- Si (001) (2×1 phase, H-capped elsewhere), band of the antisymmetric deformation of SiH3 bonded to Ge (2 modes per cell) at the reacting site after the step SiH4(g) → SiH3* + H* (at the two atoms of one dimer (bare Si and bare Ge)), 2.4 nm² cell: r2SCAN+rVV10 (remark: not checked against measurements; this method's intensities are noisy on Si and Ge, and weak ones by twofold or more; the product may have lower forms) infrared band strength per cell for out-of-plane polarisation 4.3 km/mol
- wurtzite AlN in P63mc, Ba on Al's site: HSE06 (remark: a charge may not be stable; a further charge may be stable; not checked against measurements) highest stable charge state 2 e
- 2D In2S3 monolayer of the α-In2Se3 structure type, at -4% biaxial strain, in a form with sixfold metals and the middle anion centred (AbCaB), on the polar form's lattice: HSE06 on r2SCAN+rVV10 geometries (remark: not checked against measurements) total energy referenced to the polar state -37.10 meV per 5-atom cell
- a-Si3N4 surface bearing 4.3 NH2 groups and 4.3 NH groups per nm², reaction MoF6 → MoF5* + F* at a full inhibitor layer of acetic acid (bound by AcOH + NH2* → C2H3O2* + NH3; 4.3 per nm²), 1.16 nm² cell, gas at 10 Pa: transition-state theory on r2SCAN+rVV10 (remark: not checked against measurements; from a constrained structure, not a true saddle; its edge-sharing tetrahedra may be unusually reactive; one patch of a glass that a learned potential made; the slab has a lower form; with estimated vibrations) Arrhenius activation energy of the surface reaction starting from the adsorbed state at 400 °C 0.31 eV, log₁₀ of the Arrhenius prefactor for the surface reaction starting from the adsorbed state, in s⁻¹, at 400 °C 11.0, log10(k/s⁻¹) from the adsorbed state at 400 °C 8.7, log10 of the back-reaction rate constant in s⁻¹ at 400 °C 6.4, log10 of the site-normalised forward rate (s⁻¹) at 400 °C, reverse step neglected 0.9
- abstraction MoO2Cl2(g) + SiCl3(g) → MoO2Cl(g) + SiCl4(g): PBE0-D3(BJ)//ωB97X-D3(BJ) (remark: the same calculation in ωB97M-V missed its lab check on activation energies) enthalpy of the doublet transition state relative to the separated reactants at 298 K -9.7 kJ mol⁻¹
- oxygen-vacancy–selenium complex near the amorphous SiO2/amorphous InGaZnO4 interface (model no. 2), 1.2 Å into the amorphous InGaZnO4 from interface 1: HISS (remark: one site in one model; the defect moves or rebonds away from this site; a nearby site is lower; a lower structure may be missing; its depth differs with its charge; not checked against measurements) energy released on binding a free Se atom, with the defect in charge state +2 both before and after 1.22 eV, binding energy E_b referenced to an isolated Se atom, positive for a bound state, for the Fermi level at the valence band maximum of amorphous InGaZnO4 1.22 eV, detachment energy of selenium as a free atom when the Fermi level lies at midgap of amorphous InGaZnO4 1.22 eV
- low-density amorphous InGaZnO4 (4.75 g/cm³), O atom (bonded to 1 In, 1 Ga and 1 Zn at 1.81 to 2.14 Å), defect-free, quenched sample 4: r2SCAN (remark: such values missed their lab check; a learned potential made the glass) ¹⁷O NMR quadrupolar coupling parameter C_Q 5.51 MHz, η (EFG) 0.28
- gas-phase dissociative ionization e⁻ + InMe(Me-amd) → In(Me-amd)⁺ + CH3 + 2 e⁻, Me-amd: N,N'-dimethylacetamidinato: r2SCAN-D4//ωB97X-D3(BJ) (remark: not checked against measurements) thermochemical threshold at 0 K 7.75 eV
- H-transfer step from adsorbed CHCOH to the Cu(111) surface, CHCOH* → CCOH* + H*: rev-vdW-DF2 (remark: not checked against measurements) Δ_rE for separately adsorbed species 0.85 eV
- neutral Be atom interacting with a neutral I atom in vacuum, lowest electronic state found, classical scattering by the repulsive part of the potential, by centre-of-mass energy: scalar-relativistic PBE0 (remark: not checked against measurements) momentum-transfer cross section at 100 eV 2.71 Å², momentum-transfer cross section at 300 eV 1.43 Å², momentum-transfer cross section at 1000 eV 0.626 Å²
- amorphous SiO2 after drying, with exposed, strained Si and a free OH coverage of 1.4 per nm², reaction B2H6 → B2H5* + H* (in which further bonds part too, opening one of the surface's Si-O bonds), 1.45 nm² cell, gas at 10 Pa: transition-state theory on r2SCAN+rVV10 (remark: this method missed its lab check on sticking probabilities; one patch of a glass that a learned potential made; other bonds change too; the slab has a lower form) log10 of the back-reaction rate constant in s⁻¹ at 250 °C -3.3
- gaseous MoCp(CO)(NO), name: carbonyl(cyclopentadienyl)(nitrosyl)molybdenum: binary-encounter-Bethe (BEB) theory on Hartree-Fock orbitals with an ωB97M-V threshold (remark: not checked against measurements; its ionization threshold is unsure; Hartree-Fock's electronic state may differ from DFT's) total ionisation cross section σ_ion for 8 eV electrons 0.181 Å², total ionisation cross section σ_ion for 10 eV electrons 1.01 Å², total ionisation cross section σ_ion for 12 eV electrons 2.35 Å², total ionisation cross section σ_ion for 15 eV electrons 4.23 Å², total ionisation cross section σ_ion for 20 eV electrons 7.97 Å², total ionisation cross section σ_ion for 30 eV electrons 14.2 Å²